Computed values

Crystal	Space group	Theory	Remark	Result
KLi₂As	Pmmn	r²SCAN	-	volume 23.3 Å³/atom
TeOF₂	P2₁	HSE06	-	theoretical least direct gap 5.69 eV
VFe₂Be	Fm3̄m	r²SCAN	-	shear modulus 117 GPa; Young's modulus 298 GPa
BaRhSi	P4/nmm	PBE	-	magnetic moment 0.00 μB/atom
CaEuTh2P4	R-3m	r²SCAN	the magnetic order is undecided	largest atomic moment 6.68 μB; magnetisation 0.00 T; size of the spin polarisation at Fermi level 0.0 %; lead of parallel spins over the best other order -2 meV per magnetic atom
WNi₂Ir₄Ga	P4/mmm	r²SCAN	-	formation energy -0.28 eV/atom
HgC₂H₆	Pnnm	r2SCAN+D3	-	lattice energy 51.2 kJ/mol
Pb3(PO4)2	C2/m	PBE	-	theoretical least direct gap 3.49 eV